With transition-state theory on r2SCAN+rVV10, we obtain for the reaction As-Se + HCl → As-Cl + H-Se of one molecule with one As-Se bond in As2Se3 (amorphous) (single typical site: bond length 2.42 Å, As under attack with 3 Se neighbors, departing Se with 2 As neighbors and a bond angle of 100°) (remark: not checked against measurements; a learned potential made the glass; a higher saddle may lie on the way; no tunnelling or back reaction) a log10 of the prefactor in s⁻¹ (including the zero-point term, 25 °C) of 12.7, a log10 of the rate constant in s⁻¹ (once the molecule is beside the bond, 400 °C) of 9.8, a log10 of the rate per bond in s⁻¹ (in equilibrium with the gas at 1 bar, 400 °C) of -4.0, a log10 of the prefactor in s⁻¹ (including the zero-point term, 400 °C) of 12.7, a log10 of the rate constant in s⁻¹ (once the molecule is beside the bond, 900 °C) of 11.1 and a log10 of the rate per bond in s⁻¹ (in equilibrium with the gas at 1 bar, 900 °C) of 0.0.